Simulation summary

Task: estimate the transition-state theory on ωB97M-V//r2SCAN+rVV10 result for butanoic acid adsorbed on methyl-functionalized amorphous SiO2 (model of SiOCH) with 2.8 Si-CH3/nm² and 1.4 OH/nm² (lateral cell area: 1.45 nm²) (remark: not checked against measurements; one patch of a glass that a learned potential made; the slab may have a lower form).
Answer: Arrhenius desorption activation energy of the intact molecule at 250 °C 0.87 eV, log10[k_des,mol (s⁻¹)] at 150 °C 7.6, log10[k_des,mol (s⁻¹)] at 250 °C 9.6, log10[k_des,mol (s⁻¹)] at 350 °C 10.9 and log10[k_des,mol (s⁻¹)] at 450 °C 11.8